tetragonal SrAg2Ge2 in I4/mmm, No. 139 by PBEsol → DOS within ~0.2 eV of E_F 0.303 states/eV per atom, free-carrier plasma energy averaged over all directions 5.486 eV, in-plane Drude plasma frequency 4.918 eV, intraband plasma frequency ω_p (E ∥ c) 6.475 eV, direction-averaged ρλ 14.57 10⁻¹⁶ Ω m², (ρλ)_ab 17.74 10⁻¹⁶ Ω m²
pseudowollastonite-type SrSiO3, biaxially strained by +1.2% in the (001) plane by PBEsol → calculated band gap E_g 4.6 eV